formula; system; method; remark; activation barrier [eV]
otherwise H-covered diamond(001)-2×1; "reaction BH2* → BH* + H* (decomposition of an adsorbed fragment; the group's H moves to a surface C atom that is bonded to its site) at the two atoms of one dimer (C-BH2 and bare C), 1.01 nm² simulation cell"; rev-vdW-DF2//r2SCAN+rVV10; "r2SCAN+rVV10 missed its lab check on barriers; the surface rearranged as it relaxed"; 1.13